Calculated properties

At the MACE-MPA-0 (machine-learned potential) level, BAlN2 (P3m1, no. 156) shows a heat of formation of -0.97 eV atom⁻¹. At the PW91 level, Nb2CN (P3m1, no. 156) (remark: doubtful: it includes the strain energy of another functional's geometry) shows a heat of formation of -0.98 eV atom⁻¹. According to r2SCAN meta-GGA, TiO2 (P6_222, no. 180) (remark: doubtful: it includes the strain energy of another functional's geometry) has a heat of formation of -3.22 eV atom⁻¹. When TiO2 (phase not stated) is measured, the formation enthalpy is -944.7 kJ/mol (298 K). According to DFT (PBEsol), SrCaCd2O4 (P4/mmm, no. 123) has a heat of formation of -1.78 eV atom⁻¹. At the r2SCAN meta-GGA level, TaNb2VO10 (Pm, no. 6) shows a heat of formation of -2.80 eV atom⁻¹. According to MACE-MPA-0+D3(BJ) (machine-learned potential), NaSbO3 (R3c, no. 161) has a heat of formation of -1.82 eV atom⁻¹. At the DFT-LDA level, ScBN2 (Cm, no. 8) shows a heat of formation of -1.33 eV atom⁻¹. According to PET-OMat-S (machine-learned potential), In4P3As (Cm, no. 8) has a heat of formation of -0.23 eV atom⁻¹. According to r2SCAN meta-GGA, Sr2HgB2O6 (R-3m) has a heat of formation of -2.48 eV atom⁻¹. According to DFT (PBE), Sn3SiS8 (Immm, no. 71) has a heat of formation of -0.20 eV atom⁻¹. At the DFT (PBEsol) level, CoMnNi (P3m1, no. 156) (remark: doubtful) shows a heat of formation of 0.04 eV atom⁻¹. At the r²SCAN+rVV10 level, Ba2SnPbO6 (Fm-3m) (remark: doubtful: it includes the strain energy of another functional's geometry) shows a heat of formation of -2.30 eV atom⁻¹. At the LAK level, wurtzite BAs shows a heat of formation of -0.08 eV atom⁻¹. According to MACE-MPA-0 (machine-learned potential), CoCuAl (P3m1) has a heat of formation of -0.04 eV atom⁻¹. According to PET-OMat-S+D3(BJ) (machine-learned potential), KBaI3 (P4/mbm) has a heat of formation of -1.85 eV atom⁻¹. At the rev-vdW-DF2 level, Zn2GeO3 (P3m1, no. 156) shows a heat of formation of -1.29 eV atom⁻¹. At the MACE-MPA-0 (machine-learned potential) level, TaAlB4 (Pmmm, no. 47) shows a heat of formation of -0.35 eV atom⁻¹. At the PET-OMat-S (machine-learned potential) level, W2V2Se3Te5 (P3m1, no. 156) (remark: doubtful: it includes the strain energy of another functional's geometry) shows a heat of formation of -0.34 eV atom⁻¹. According to AM05, Y2ZnP2Br2 (R3m, no. 160) (remark: doubtful: it includes the strain energy of another functional's geometry) has a heat of formation of -1.09 eV atom⁻¹. At the RPBE level, SrGeCO (P3m1, no. 156) (remark: doubtful: it includes the strain energy of another functional's geometry) shows a heat of formation of 0.16 eV atom⁻¹. At the PBE+D3(BJ) level, ReSeTe (R3m, no. 160) shows a heat of formation of 0.07 eV atom⁻¹. At the DFT (PBE) level, Mn3IrN (Pm-3m) (remark: doubtful: it includes the strain energy of another functional's geometry) shows a heat of formation of -0.14 eV atom⁻¹. According to PET-OMat-S (machine-learned potential), Mn3HgSTe3 (P3m1, no. 156) has a heat of formation of -0.17 eV atom⁻¹. At the DFT-LDA level, CoNiGe4 (R-3m) shows a heat of formation of -0.15 eV atom⁻¹. According to DFT-LDA, Ta2NbN3 (R32, no. 155) has a heat of formation of -1.54 eV atom⁻¹. At the r2SCAN meta-GGA level, Sr2HfPbO6 (Fm-3m, no. 225) (remark: doubtful: it includes the strain energy of another functional's geometry) shows a heat of formation of -2.79 eV atom⁻¹. According to DFT (PBEsol), MgSnAl4O8 (C2/m, no. 12) has a heat of formation of -2.51 eV atom⁻¹. According to revPBE, Hf3TiO8 (P-43m, no. 215) has a heat of formation of -3.23 eV atom⁻¹. At the DFT (PBEsol) level, MoVSi (F-43m) shows a heat of formation of 0.38 eV atom⁻¹. At the DFT (PBE) level, KAuF4 (I4/mcm, no. 140) shows a heat of formation of -1.79 eV atom⁻¹. According to PBE+U, EuHo2SSe3 (Pnma) has a heat of formation of -2.25 eV atom⁻¹. At the DFT (PBEsol) level, SrHfBi2Sb2 (Aem2, no. 39) shows a heat of formation of -0.32 eV atom⁻¹.